{"formula": "gaseous InH2(NiPr2)⁺", "case": "doublet, cation of: (diisopropylamido)dihydridoindium", "xc": "ωB97X-D3(BJ)", "Hirshfeld charge on In [e]": 0.61, "Hirshfeld charge of each terminal hydrogen attached directly to the central indium [e]": -0.08, "Hirshfeld charge on the diisopropylamido ligand [e]": 0.56, "spin population (Hirshfeld) of the indium atom": 0.01, "integrated spin density per monoatomic H ligand of the central In (Hirshfeld partitioning)": 0.01, "Hirshfeld spin population on the diisopropylamido ligand": 0.97}
{"formula": "gaseous InCl(OH2)", "case": "name: aquachloroindium", "xc": "ωB97X-D3(BJ)", "Hirshfeld charge on In [e]": 0.32, "Hirshfeld charge on Cl [e]": -0.38, "Hirshfeld charge on the aqua ligand [e]": 0.06}
{"formula": "gaseous InMe2(NSi2H6)⁺", "case": "doublet, cation of: (disilylamido)dimethylindium", "xc": "ωB97X-D3(BJ)", "Hirshfeld charge on In [e]": 0.73, "Hirshfeld partial charge on each Me ligand [e]": -0.05, "Hirshfeld charge on the disilylamido ligand [e]": 0.36, "spin population (Hirshfeld) of the indium atom": 0.01, "Hirshfeld spin population ρ_spin of each coordinated methyl group": 0.01, "Hirshfeld spin population on the disilylamido ligand": 0.97}
{"formula": "gaseous InCl2(OH2)⁻", "case": "singlet, anion of: aquadichloroindium", "xc": "ωB97X-D3(BJ)", "Hirshfeld charge on In [e]": 0.05, "Hirshfeld atomic charge of each Cl [e]": -0.49, "Hirshfeld charge on the aqua ligand [e]": -0.08}
{"formula": "gaseous InCl(NH2)⁺", "case": "singlet, cation of: amidochloroindium", "xc": "ωB97X-D3(BJ)", "Hirshfeld charge on In [e]": 1.04, "Hirshfeld charge on Cl [e]": -0.04, "Hirshfeld fragment charge of the amide (NH2) ligand [e]": 0.01}
{"formula": "gaseous InMe2(CH2tBu)⁻", "case": "doublet, anion of: dimethyl(neopentyl)indium", "xc": "ωB97X-D3(BJ)", "Hirshfeld charge on In [e]": 0.10, "Hirshfeld partial charge on each Me ligand [e]": -0.35, "Hirshfeld charge on the neopentyl ligand [e]": -0.39, "spin population (Hirshfeld) of the indium atom": 0.74, "Hirshfeld spin population ρ_spin of each coordinated methyl group": 0.08, "Hirshfeld spin population on the neopentyl ligand": 0.09}
{"formula": "gaseous InMe(OiPr)⁺", "case": "singlet, cation of: isopropoxo(methyl)indium", "xc": "ωB97X-D3(BJ)", "Hirshfeld charge on In [e]": 0.95, "Hirshfeld charge of the methyl ligand [e]": 0.07, "Hirshfeld charge on the isopropoxide ligand [e]": -0.03}
{"formula": "gaseous InCl2(Me-amd)", "case": "name: dichloro(N,N'-dimethylacetamidinato)indium", "xc": "ωB97X-D3(BJ)", "Hirshfeld charge on In [e]": 0.61, "Hirshfeld atomic charge of each Cl [e]": -0.29, "Hirshfeld charge on the N,N'-dimethylacetamidinato ligand [e]": -0.04}